* IrMoTa₂ [#225]: HSE06 formation energy from the elements -0.52 eV per atom
* zirconium monotelluride [#187]: PBEsol mean magnitude of the group velocity on the Fermi surface 2.637 10⁵ m/s
* ordered BeSe₀.₅S₀.₅ [#74]: HSE06+D3 crystal density 3.067 g cm⁻³, mean nearest-neighbour distance 2.141 Å, cell parameter a 4.973 Å, unit cell dimension b 4.993 Å, unit-cell edge length c 11.26 Å, avg. distance from Se to its 4 NNs 2.242 Å
* Au2CdSiS3Te [Cm]: r²SCAN average volume per atom 24.2 Å³/atom
* Mg2Y2HgAu3 [I4mm]: PET-MAD-S 1.6 (machine-learned potential) second-order elastic constant C44 29.14 GPa, Poisson's ratio from the Hill-averaged bulk and shear moduli 0.335, polycrystalline P-wave velocity 3.156 km/s, polycrystalline shear wave velocity 1.573 km/s, θ_D^el 190.2 K
* Nb₂Ba₂O₇ [#12], +3% strain applied along the [010] axis: PBEsol energy relative to the unstrained structure 1.249 meV atom⁻¹, σ_uniaxial (tensile > 0) 0.708 GPa
* BaMgGa [P4/nmm], on the lattice of BaMgSi: r²SCAN electrical resistivity at 300 K 61.8 μΩ cm
* Mg2CdTeO6 [R3]: PBEsol+D3 m_h* (harmonic average over directions) 1.803 m0